In7As5Sb2 (No. 8), Ge replacing As (GeAs) (site 1 of 5), substituted fraction x = 1/15 by BEEF-vdW → substitutional energy 1.03 eV
Al6Ge5 (R-3c), Ga substituting for Ge (6-fold site), 1 in 30 by r2SCAN+SOC (remark: doubtful: it includes the strain energy of another functional's geometry) → substitutional energy 0.37 eV
zinc blende MgTe, Na replacing Mg (NaMg), substituted fraction x = 1/16 by PBEsol → substitutional energy 1.56 eV
ordered chalcopyrite zinc tin diphosphide, erbium on the tin site, 1 in 8 by PET-OMat-S (machine-learned potential) → substitutional energy -0.98 eV
As2O3 (No. 5), Ge replacing As (GeAs), substituted fraction x = 1/12 by LDA (remark: doubtful: it includes the strain energy of another functional's geometry) → substitutional energy 0.32 eV
CaAl2Te4 (Cccm), Bi substituting for Te (site 2 of 2), 1 in 16 by SevenNet-l3i5 (machine-learned potential) → substitutional energy 1.60 eV
YSc3In2N6 (No. 6), Pb replacing In (PbIn) (site 2 of 2), substituted fraction x = 1/4 by PET-MAD-S 1.6 (machine-learned potential) → substitutional energy 2.15 eV
Ba2ZrSnO6 (No. 225), Bi replacing Sn (BiSn), substituted fraction x = 1/4 by PBEsol (remark: doubtful: it includes the strain energy of another functional's geometry) → substitutional energy 2.68 eV
In4GaAl3P8 (No. 8), Ge replacing Al (GeAl) (site 2 of 2), substituted fraction x = 1/6 by HSE06 → substitutional energy 2.44 eV
BaIrNiSi2 (No. 119), Ag replacing Ir (AgIr), substituted fraction x = 1/5 by BEEF-vdW (remark: doubtful: it includes the strain energy of another functional's geometry) → substitutional energy 2.10 eV
CaTi2O4-type MgAl2O4, Ni replacing Al (NiAl), substituted fraction x = 1/20 by r2SCAN+rVV10 → substitutional energy 5.71 eV
In3GaO6 (No. 148), Ge replacing Ga (GeGa) (site 2 of 2), substituted fraction x = 1/4 by LDA (remark: doubtful) → substitutional energy 0.82 eV
La2NiN2 (No. 139), O replacing N (ON), substituted fraction x = 1/10 by r2SCAN+rVV10 → substitutional energy -3.21 eV
ScCu5Sn2 (No. 123), Hf replacing Sc (HfSc), substituted fraction x = 1/4 by r2SCAN+SOC → substitutional energy 0.60 eV
Ag2HgGeTe4 (No. 82), Pt replacing Ag (PtAg) (site 1 of 2), substituted fraction x = 1/8 by r2SCAN+rVV10 → substitutional energy 0.54 eV
NaCl-type GaTe, Si replacing Ga (SiGa), substituted fraction x = 1/27 by r2SCAN+SOC (remark: doubtful: it includes the strain energy of another functional's geometry) → substitutional energy 1.08 eV